Calculations on the reaction MoCp2* + O* → Mo(cyclo[CCHCHCHCH])(Cp)* + OH* on Mo(111) with harmonic transition-state theory on RPBE//rev-vdW-DF2 (remark: an adsorbate's ring lies on the surface, and has nearly left its metal) yield a log₁₀(k_−1/s⁻¹), reverse step, per site with θ = 1 for each reacting adsorbate, T = 300 °C of 5.3.